First-principles data

Task: estimate the HSE06 on r2SCAN geometries result for an O atom (bonded to 1 In and 3 Zn at 1.95 to 2.11 Å) in a-InZnO (In:Zn = 1:3) (sample 7, generated by quenching, no defect introduced) (remark: such values missed their lab check; a learned potential made the glass).
Answer: C_Q(¹⁷O) -1.73 MHz

Q: What does r²SCAN give for an O atom (bonded to 2 Ga at 1.80 Å) in a-InGaO (In:Ga = 1:5) (sample 8, generated by quenching, no defect introduced) (remark: such values missed their lab check; a learned potential made the glass)?
A: The C_Q(¹⁷O) is -6.23 MHz and the EFG tensor asymmetry is 0.63.

Q: What does r²SCAN give for an O atom (bonded to 2 In and 1 Ga; 3.66 Å from the defect) at an O vacancy (charge +2; the missing O was bonded to 1 In and 2 Ga; nearest metals Ga at 2.2 Å, Ga at 2.3 Å, In at 2.5 Å, Ga at 2.8 Å and Ga at 3.6 Å) in a-InGaO (In:Ga = 1:1) (remark: such values missed their lab check; a learned potential made the glass)?
A: The C_Q(¹⁷O) is 4.79 MHz and the EFG tensor asymmetry is 0.60.

Q: What does r²SCAN give for an O atom (bonded to 3 Ga; 3.95 Å from the defect) at interstitial H (charge +1; as a hydroxyl; nearest metals Zn at 2.4 Å, Ga at 2.6 Å, In at 2.7 Å, Ga at 2.9 Å and Ga at 3.3 Å) in amorphous In-Ga-Zn-O (In:Ga:Zn = 1:4:1) (remark: such values missed their lab check; a learned potential made the glass)?
A: The C_Q(¹⁷O) is 6.51 MHz and the EFG tensor asymmetry is 0.25.